Calculated properties

Zn₇Be₇Se₁₀S₄ (Cc) by DFT-r2SCAN -> D_calc 4.52 g/cm3, decomposition energy (negative if stable) 40 meV atom⁻¹, atomisation energy per atom 3.58 eV atom⁻¹
CaCu₂O₃ (Cmmm) by r2SCAN+U+rVV10 -> modulus of rigidity 53 GPa, elastic modulus (E) 140 GPa
SrCu₂Sn₂ (P2₁/m) by the learned potential PET-MAD, at its own relaxed structure and not DFT's -> mean atomic volume of the MLFF-optimized structure 22.03 Å3/atom, E_f (MLIP energies, MLIP-relaxed geometries) -0.363 eV atom⁻¹, energy relative to competing phases from a machine-learning potential at its own optimized geometries 16 meV atom⁻¹
FeRhSi (Pnma) by DFT-r2SCAN (remark: the magnetic order is undecided) -> maximum local moment m_max 2.98 μB, saturation magnetic polarisation Js 0.00 T, absolute value of the spin polarization at EF 0.00 %, energy by which FM order is favored over the best competing order -1 meV per magnetic atom
La₂PdIrO₆ (P2₁/c) by DFT-r2SCAN -> computed band-gap energy 0.51 eV
Mn₃B (Pnma) by DFT-r2SCAN -> K0 104 GPa
LaPdSb (P6₃mc) by DFT-r2SCAN -> K0 83 GPa
K8SrCdW4ReO20(AsO4) (P1) by DFT-HSE06 -> computed band-gap energy 4.22 eV
Ca₃IrO₅ (C2/c) by DFT-r2SCAN -> enthalpy of formation -2.42 eV atom⁻¹
Cu₃NiS₅ (Cmcm) by r2SCAN+rVV10 -> magnetization M 0.00 Bohr magnetons per atom
MgSb₂S₄ (Pbam), (110) facet by r2SCAN+rVV10 -> surface formation energy 0.17 J/m2
WMo₂N (C2/m) by DFT-r2SCAN -> mean atomic volume 13.0 Å3/atom